monoclinic Ti-Cd-Au compound Ti2CdAu (space group P21/m, monoclinic), (2,2) superlattice by BLYP (remark: doubtful: the average over energy may be far from the value at the Fermi level itself, and can even change the other way) => DOS near EF (about ±0.4 eV) 0.882 states/eV per atom
monoclinic ordered In0.75Ga0.25Se0.5S0.5 (space group Pm, monoclinic) by PBEsol => atomic volume 24 A^3/atom
tetragonal platinum indium silicide PtInSi (space group P4/nmm, tetragonal) by LDA => DOS near EF (about ±0.4 eV) 0.336 states/eV per atom
monoclinic silver scandium aluminum oxide Ag2ScAlO4 (space group P2/m, monoclinic), (1,1) superlattice by HISS => reciprocal of the direction-averaged inverse hole effective mass 0.810 m_0
Sc8FeRuCo2 (space group P422), 1 + 1 superlattice by PET-OMat-S (machine-learned potential) => G_VRH 19.44 GPa, Young's modulus (Voigt–Reuss–Hill average) 54.14 GPa, Poisson's ratio (Voigt–Reuss–Hill average) 0.392, polycrystalline P-wave velocity 4.879 km/s, aggregate shear-wave velocity VS 2.053 km/s, Debye temperature from elastic constants 258.9 K
orthorhombic Ru-Ni-Pt-Au compound Ru2NiPt8Au (space group Pmm2, orthorhombic), (1,1) superlattice by HSE06 (remark: doubtful: it includes the strain energy of another functional's geometry) => heat of formation 0.0 eV per atom
monoclinic As2 C1 Cs1 K1 (space group Cm, monoclinic), (3,3) superlattice by HSE06 => heat of formation 0.0 eV per atom
tetragonal Zr-W-Au compound Zr2WAu (space group P4/mmm, tetragonal) by TPSS => DOS near EF (about ±0.4 eV) 0.817 states/eV per atom